| formula | symmetry | system | functional | remark | highest-frequency Γ mode without LO–TO splitting [cm-1] |
|---|---|---|---|---|---|
| trigonal InNPSc | P3m1 | under biaxial strain of +2.25% in the (0001) plane, other dimensions fixed | PBE | without LO-TO splitting | 448 |
| tetragonal Co5NiRu2 | P4/mmm | - | PET-OMat-S (machine-learned potential) | without LO-TO splitting | 252 |